Computed values

crystal & system & theory & remark & site-to-site variation (1σ) in the O 1s core-level shift across 24 sites [eV] \\
\hline
amorphous InGaZnO4 (cooled at 270 K/ps) & O atom (of those within 4 Å) whose 1s level changes most at an O vacancy holding one H (charge +1) & HSE06 ΔSCF on r2SCAN geometries & not checked against measurements; a learned potential made the glass; some sites include a lasting rearrangement of the glass & 0.43 \\